Simulation summary

Formula & Space group & Theory & Result \\
\hline
Pt3PdGe2Si2 & Pm & r2SCAN+rVV10 & D(E) averaged from about 0.2 eV below to about 0.2 eV above E$_F$ 0.236 states/eV per atom \\
Mg2SnGeO6 & R3 & MACE-MPA-0 (machine-learned potential) & volume 10.9 Å³ per atom \\